Simulation summary

Fe3P [I-4], neutral Fe-on-P antisite, 32-atom cell, Fe-rich by PET-OMat-S (machine-learned potential) -> formation energy 1.41 eV
ScGe$_{2}$SbTe$_{5}$ [No. 156], neutral Sb vacancy defect, 36-atom host supercell, chemical potentials taken from the elemental phases by r2SCAN+rVV10 (remark: doubtful) -> formation energy 1.00 eV
sodium lanthanum tungstate [No. 5], neutral W vacancy defect (site 1 of 2), 24-atom host supercell, chemical potentials taken from the elemental phases by DFT-PBE (remark: doubtful: it relaxed to a cell whose proportions differ from the given one's by over 8%) -> formation energy 11.42 eV
NaTh$_{3}$ [No. 221], neutral Na vacancy defect, 32-atom supercell, Na-rich conditions by DFT-PBEsol (remark: doubtful) -> formation energy 0.79 eV
B2 ruthenium monosilicide, neutral Ru vacancy defect, 32-atom supercell, Ru-rich conditions by DFT-r2SCAN (remark: doubtful: it includes the strain energy of another functional's geometry) -> formation energy 2.21 eV
ordered CdTe$_{0.5}$Se$_{0.5}$ [No. 115], neutral Se vacancy defect, 32-atom host supercell, chemical potentials taken from the elemental phases by DFT-PBE -> formation energy 2.50 eV
ordered PtS$_{0.5}$Se$_{1.5}$ [No. 8], neutral S vacancy defect, 36-atom host supercell, chemical potentials taken from the elemental phases by PET-OMat-S (machine-learned potential) (remark: doubtful: it includes the strain energy of another functional's geometry) -> formation energy 1.55 eV
hafnium orthosilicate [No. 65], neutral O vacancy defect (next to 1 Hf and 2 Si), 24-atom host supercell, chemical potentials taken from the elemental phases by DFT-PBEsol -> formation energy 5.26 eV